Calculated properties

compound & space group & case & theory & remark & spin-up minus spin-down electron count in the atom's Voronoi cell [electrons] & s-orbital spin population in the atom's PAW sphere [electrons] & p-orbital spin population in the atom's PAW sphere [electrons] & d-projected spin magnetization within the atom's PAW sphere [electrons] \\
\hline
diamond cubic Si & Fd-3m & In on Si's site next to interstitial C, charge 0, spin 1/2, about Cs symmetry, nucleus: Si with 1 C at 1.80 Å, 3 Si at 2.33 to 2.48 Å and 1 In at 3.02 Å, 1.8 Å from the atom with the most spin & HSE & sensitive to the k-mesh & 0.007 & -0.004 & -0.012 & 0.014 \\